{"compound": "N(ads) on Ru(10-11)", "method": "optB88-vdW//rev-vdW-DF2", "remark": "the same calculation in rev-vdW-DF2 missed its lab check", "formation energy relative to NH3(g) and H2(g) [eV]": -0.31}
{"compound": "fluorine substituting for oxygen in amorphous InGaZnO4", "system": "at an O site originally bonded to Ga at 1.90 Å, Zn at 2.13 Å, In at 2.18 Å, In at 2.25 Å, Fermi level at the conduction band minimum, against ½F2 and ½O2", "method": "DD-PBE0", "remark": "a learned potential made the glass; not checked against measurements; one site in one model", "defect formation energy E^f[X^q] for q = +1 [eV]": -0.33, "defect formation energy E^f[X^q] for q = -1 [eV]": 0.02}
{"compound": "reaction SiOC(CH3)(CHC(CH3)(O))* → acac* + Si* on Ru/Si-terminated CsCl-type RuSi(110)", "system": "acac: acetylacetonate", "method": "optB88-vdW//rev-vdW-DF2", "remark": "not checked against measurements", "reaction energy with each species adsorbed separately [eV]": 0.43}
{"compound": "PdAl2", "space_group": "Fm-3m", "system": "r2SCAN structure", "method": "r²SCAN+SOC", "resistivity–mean free path product, constant-λ approximation [×10⁻¹⁶ Ω m²]": 7.92}
{"compound": "gaseous Cr(CO)5(NCMe)", "system": "NCMe: acetonitrile", "method": "PBE0-D3(BJ)", "permanent electric dipole moment [D]": 7.56, "highest occupied molecular orbital eigenvalue, ε_HOMO [eV]": -6.28, "theoretical HOMO–LUMO gap [eV]": 5.08, "zero-point vibrational correction [kJ mol⁻¹]": 238.0, "S°_298 [J/(mol K)]": 515, "strongest IR band position (harmonic) [cm^-1]": 2067}
{"compound": "alpha-Al2O3", "space_group": "R-3c", "system": "C on O's site next to Si on Al's site, charge -1, C1 symmetry, local vibrational mode: the highest of 2, mainly a stretch of Si-C", "method": "HSE06 at r²SCAN's lattice", "remark": "its lab check passed, but had no case like this", "wave number within the harmonic approximation [cm^-1]": 1125}
{"compound": "hydroxylated α-cristobalite SiO2(101) with 4.9 single silanols per nm²", "system": "reaction O-H* + SiMe3Cl + pyridine → O-SiMe3* + pyridine·HCl (first ligand exchange), 1.63 nm² cell", "method": "r²SCAN+rVV10", "Bader charge of the reacting O atom at the transition state [e]": -1.59, "Bader charge of the reacting H atom at the transition state [e]": 0.56, "Bader charge of the reacting Si atom at the transition state [e]": 2.95, "Bader charge of the reacting Cl atom at the transition state [e]": -0.78, "Bader charge of the reacting N atom at the transition state [e]": -1.36}
{"compound": "the reaction CH2* → CH* + H* on Si-terminated ZrSi2(021) (axes c < a < b)", "method": "optB88-vdW//rev-vdW-DF2", "remark": "the same calculation in rev-vdW-DF2 missed its lab check", "forward barrier Ea,fwd, referenced to the adsorbed reactant [eV]": 0.83}
{"compound": "P42/nmc-phase ZrO2 whose cation sites are 12.5% Ta and whose anion sites are 6.25% N", "system": "stress-free, one quasi-random Zr28Ta4O60N4 cell", "method": "r²SCAN+rVV10", "remark": "not checked against measurements", "polycrystalline bulk modulus in the Hill approximation [GPa]": 174, "isotropic aggregate shear modulus, (GV + GR)/2 [GPa]": 61}
{"compound": "CoSi", "space_group": "No. 198", "system": "atomic site-swapping disorder, long-range order parameter 0.50, where 1 is ordered and 0 random, begun with parallel moments", "method": "PBEsol", "remark": "the lattice partly rebuilt itself on relaxing; a cell changed shape, which a film might not allow; not fully relaxed", "ρ [g/cm3]": 6.42, "relative volume difference from the pristine crystal with the same number of sites (uncertain by 0.5 percentage points or more) [%]": 6.7}
{"compound": "saddle point for F migration into the Si-terminated (111) surface of NiSi2", "system": "2.0 F atoms/nm², between its most stable site on the surface and that up to 2.58 Å deep", "method": "rev-vdW-DF2", "remark": "a whole plane shifted sideways, so it may depend on the slab's size", "Δz of F from the topmost clean-surface atoms (positive outward) [Å]": -1.51, "nearest-neighbor F–Si distance [Å]": 1.80, "AIM atomic charge q_F [e]": -0.97}
{"compound": "hydrogen-terminated Si(111) surface with one H atom bonded to each topmost Si", "system": "reaction Si-H* + SiH2(NEt2)2 → Si-SiH2(NEt2)* + HNEt2 (ligand exchange on a hydrogen-ended surface), 1.15 nm² cell", "method": "r²SCAN+rVV10", "remark": "not checked against measurements", "E(pre-reaction complex) − E(surface) − E(gas-phase reactant) [eV]": -0.55, "energy of reaction ΔEr (reactants and products both separated) [eV]": 0.22, "reaction energy from separated reactants to separated products at the most favorable site found [eV]": 0.15, "ΔE_rxn from separated reactants to products still adsorbed on the surface [eV]": -0.16, "gaseous product desorption energy [eV]": 0.37}
{"compound": "Al(CH3)3 adsorbed on Al/Ni-terminated NiAl(110) precovered with 4.3 CO per nm²", "system": "0.94 nm² cell", "method": "RPBE//rev-vdW-DF2", "remark": "the same calculation in rev-vdW-DF2 missed its lab check on clean surfaces", "adsorption energy ΔE_ads (exothermic negative) [eV]": 0.42, "change in adsorption energy relative to the clean surface (positive = weaker binding) [eV]": 0.37}
{"compound": "vacuum-separated HfO2 (110) slab containing 7 cation planes and constructed from the non-centrosymmetric orthorhombic structure (space group Pca2_1)", "system": "polar axis c, bare", "method": "one-shot HSE06 on r²SCAN+rVV10 orbitals and geometries", "remark": "this method missed its lab check; the k-mesh can miss a band edge", "ionisation energy from the bulk band edge (face with the higher vacuum level) [eV]": 7.12, "IE from the bulk valence band edge (lower-E_vac face) [eV]": 7.00}
{"compound": "the gas-phase reaction cyclo[C(CH2CH3)(SiI3)CHCHCHCH] → cyclo[C(CHCH3)CHCHCHCH] + SiHI3", "method": "ωB97M(2)//PBE0-D3(BJ)", "remark": "not checked against measurements", "reaction enthalpy ΔrH at T = 298 K [kJ mol⁻¹]": 132.0}
{"compound": "wurtzite AlN with 16.7% Ca and 16.7% Ti on the cation sublattice", "system": "stress-free, one quasi-random Al32Ca8Ti8N48 cell", "method": "LDA", "longitudinal sound velocity v33^D [km s⁻¹]": 8.68}
{"compound": "gas-phase reaction Si(CH3)3(OC(CF3)(CHC(CF3)(O))) → Hhfac + Si(CH2)(CH3)2", "system": "Hhfac: hexafluoroacetylacetone (enol)", "method": "optB88-vdW//ωB97M-V", "remark": "the same calculation in ωB97M-V missed its lab check on main-group barriers; the saddle lies below the separated products", "one-step enthalpy of activation, 298 K [kJ mol⁻¹]": 266.2}
{"compound": "amorphous In-Ga-Zn oxide (In:Ga:Zn = 5:1:6)", "system": "In atom (neighbours O at 2.05, 2.13, 2.14, 2.18 and 2.19 Å; nearest metal Ga at 3.05 Å; 3.72 Å from the defect) at interstitial H (charge +1; as a hydroxyl; nearest metals Zn at 2.4 Å, Zn at 2.4 Å, In at 2.5 Å, Zn at 2.8 Å and In at 2.9 Å)", "method": "r2SCAN", "remark": "not checked against measurements; a learned potential made the glass; without the cell's charged background, about 0.2 eV higher per unit of positive charge; with the core hole its sign may differ", "initial-state In 1s binding energy relative to the average for indium in the defect-free film [eV]": 0.07, "In 1s binding energy shift in the initial-state approximation, relative to the same atom without the defect [eV]": 0.18}
{"compound": "wurtzite ZnO", "space_group": "P63mc", "system": "F on O's site next to Sn on Zn's site, charge +1, atom: F with 3 Zn at 2.06 Å and 2 O at 2.64 to 2.65 Å, part of the defect", "method": "HSE06 ΔSCF on r²SCAN geometries", "remark": "such values missed their lab check, which had only other elements", "F 1s binding energy minus that of fluorine substituting for oxygen in charge state +1 [eV]": -0.94}
{"compound": "bare Ge(100) slab with p(2×2) dimer buckling", "system": "Cl atom (bonded to Ge of the surface) of reacted SiCl4 (split into Cl3Si (on Ge) and Cl (on Ge)), coverage 0.78 per nm²", "method": "HSE06 ΔSCF on r²SCAN+rVV10 geometries", "remark": "not checked against measurements; other products may be lower", "EB(Cl 2p3/2) − EB(Cl 2p3/2, Cl bonded to Si in SiCl4 gas) [eV]": -3.69}
{"compound": "amorphous oxide of In and Zn in the atomic ratio 2:1", "system": "O atom (bonded to 1 In and 2 Zn; 3.65 Å from the defect) at an O vacancy holding one H (charge -1; as H on metal; the missing O was bonded to 3 In and 1 Zn; nearest metals Zn at 1.8 Å, In at 1.8 Å, In at 2.2 Å, Zn at 2.9 Å and In at 3.2 Å)", "method": "r2SCAN", "remark": "not checked against measurements; a learned potential made the glass; it may ionize in a larger cell; metals trap two of the electrons, and in HSE06 such forms are almost never as stable as charge +1; without the cell's charged background, about 0.2 eV higher per unit of positive charge; with the core hole its sign may differ", "initial-state O 1s binding energy relative to the average for oxygen in the defect-free film [eV]": -0.86, "O 1s binding energy shift in the initial-state approximation, relative to the same atom without the defect [eV]": -0.29}
{"compound": "gas-phase reaction MoHF5 → MoF4 + HF", "method": "transition-state theory on CCSD(T)//PBE0-D3(BJ)", "remark": "not checked against measurements; the products need a change of spin", "log10[k∞(200 °C)/s⁻¹]": 6.4, "log10[k∞(300 °C)/s⁻¹]": 7.7, "log10[k∞(400 °C)/s⁻¹]": 8.6}
{"compound": "a-Al2O3/SnO(001) heterostructure", "system": "Al atom (bonded to 4 O at 1.70 to 1.86 Å; 1.6 Å into the amorphous Al2O3 from the interface) in a stack", "method": "HSE06 ΔSCF on HSE06+D3(BJ) geometries", "remark": "atoms' shifts narrowly missed their lab check; one small model of the interface; the frozen core made Al's shifts 12% off in test molecules", "Al 2p binding energy shift relative to the average inside the amorphous Al2O3 [eV]": -0.23}
{"compound": "CoSi2", "space_group": "No. 225", "system": "fluorite-type structure, under a constant hydrostatic pressure of 4 GPa, in shear on (001) along [110], other stresses relaxed, stress and strain counted from the hydrostatic state", "method": "r2SCAN", "remark": "not checked against measurements; approximate; only a few wavevectors were tested", "Cauchy stress at the first lattice instability (soft-phonon type) [GPa]": 10.0, "shear strain (engineering) at the first loss of stability [%]": 10.8}
{"compound": "MgO", "space_group": "Fm-3m", "system": "Cd on Mg's site, neutral, 1e20 defects/cm³, 300 K, relaxation-time approximation", "method": "HSE06 (partly with r²SCAN force constants) + T-matrix and Boltzmann transport", "remark": "the same calculation in r2SCAN missed its lab check", "frequency up to which the spectral thermal conductivity integrates to 50% of κ_lat [THz]": 6.8, "phonon mean free path at 50% cumulative thermal conductivity [nm]": 25}
{"compound": "cyclo[C(CH2CH3)(SiI3)CHCHCHCH] ring adsorbed on Si-terminated IrSi(011) (b < a < c setting)", "method": "detailed balance with unit sticking on optB88-vdW//rev-vdW-DF2", "remark": "the same calculation in rev-vdW-DF2 missed its lab check on binding energies", "log10 of the desorption rate constant in s⁻¹ at 200 °C": 1.1, "log10 of the desorption rate constant in s⁻¹ at 300 °C": 4.5, "log10 of the desorption rate constant in s⁻¹ at 400 °C": 6.9}
{"compound": "V_O–2F complex near the interface of a-Al2O3 on a-In3GaZn2O8", "system": "0.4 Å into the amorphous In3GaZn2O8 from interface 1", "method": "r2SCAN", "remark": "one site in one model; a lower structure may be missing; not checked against measurements", "passivation reaction energy at the midgap Fermi level of amorphous In3GaZn2O8, chemical potential set by F2 molecules (negative if exothermic) [eV]": -5.68, "ΔE for passivation by 2 HF with H2 released, negative if exothermic, EF at mid-gap of a-In3GaZn2O8 [eV]": -0.04}
{"compound": "a 6-atom Ta cluster on bare TiC(100)", "system": "lowest form found, unreacted with the surface", "method": "PBEsol", "remark": "the same calculation in r2SCAN+rVV10 missed its lab check; a larger cell may hold a lower, longer shape; rests on an intact structure that is metastable against reacting with the surface", "energy cost of splitting off one atom as an isolated adatom [eV]": 2.03, "energy cost of dividing into two surface-bound clusters with 3 and 3 atoms [eV]": 2.60}
{"compound": "AlRu", "space_group": "No. 221", "system": "(201) surface plane, unreconstructed, vicinal to Al-ended (100), lowest-energy edge termination in PBEsol at midway chemical potentials, whose least coordinated atom is Al with 6 neighbours, with 0.5 more Al atoms per period than the crystal and its terraces would have", "method": "PBEsol", "remark": "not checked against measurements", "E_surf (chemical potentials midway between the pure elements' limits) [J m-2]": 2.02}
{"compound": "gaseous AlCl3", "method": "rev-vdW-DF2//r²SCAN+rVV10", "remark": "only r2SCAN+rVV10 has a lab check's verdict", "E(dimer) − 2E(monomer), per dimer [eV]": -1.26}
{"compound": "GaN(10-10), with one OH on each top Ga and one H on each top N", "system": "etch step *Ga + *OH + HCl(g) → *Ga-Cl + H2O(g) (HCl turning OH into H2O), 0.99 nm² cell", "method": "r²SCAN+rVV10", "zero-point contribution to ΔE_rxn from separated reactants to separated products [eV]": 0.05}
{"compound": "a-InGaZnO (In:Ga:Zn = 10:1:1)", "system": "O atom (bonded to 2 In and 1 Ga; 3.79 Å from the defect) at interstitial H (charge -1; as a hydroxyl; nearest metals Zn at 2.3 Å, Ga at 2.4 Å, In at 2.6 Å, In at 2.6 Å and In at 2.9 Å)", "method": "HSE06 on r²SCAN geometries", "remark": "such values missed their lab check; a learned potential made the glass; it may ionize in a larger cell; metals trap two of the electrons, and in HSE06 such forms are almost never as stable as charge +1; includes a lasting rearrangement of the glass", "¹⁷O quadrupole coupling constant (C_Q) [MHz]": 6.09}